Calculated properties

formula	symmetry	functional	absorption cross section per particle volume (C$_{abs}$/V) for a small sphere immersed in water, 400 to 700 nm [μm²/μm³]	absorption cross section per particle volume (C$_{abs}$/V) for a small sphere immersed in water, 700 to 1350 nm [μm²/μm³]
KGaSnTe3	Cmcm	r²SCAN+rVV10	6.9	2.3
YZn$_{2}$Sn$_{2}$	Cmcm	r²SCAN	10	3.7